DFT results

With r²SCAN+U, by a search for non-collinear orders, we obtain for CdCu3O4 (space group Pm-3n) a net magnetic moment (non-collinear calculation) of 0.00 μB per formula unit.
Calculations on Ga3Co2Mn3Hf4 (space group C2/m) with r²SCAN, by a search for non-collinear orders yield a net magnetic moment (non-collinear calculation) of 3.46 μB per formula unit.
Calculations on ThCu6O8 (space group Fm-3m) with r²SCAN+U, by a search for non-collinear orders yield a net magnetic moment (non-collinear calculation) of 0.00 μB per formula unit.
With r²SCAN+U, by a search for non-collinear orders, we obtain for MoFeMgO4 (space group Imma) a net magnetic moment (non-collinear calculation) of 3.29 μB per formula unit.
Calculations on SrGeIrO6 (space group P312) with r²SCAN, by a search for non-collinear orders yield a net magnetic moment (non-collinear calculation) of 0.00 μB per formula unit.
With r²SCAN+U+rVV10, by a search for non-collinear orders, we obtain for BaCuO2 (space group C2) a net magnetic moment (non-collinear calculation) of 0.00 μB per formula unit.
With r²SCAN+U, by a search for non-collinear orders, we obtain for V2TiO4 (space group Ama2) a net magnetic moment (non-collinear calculation) of 0.00 μB per formula unit.
Calculations on WFeO4Cl (space group P4/nmm) with r²SCAN+U+rVV10, by a search for non-collinear orders yield a net magnetic moment (non-collinear calculation) of 0.00 μB per formula unit.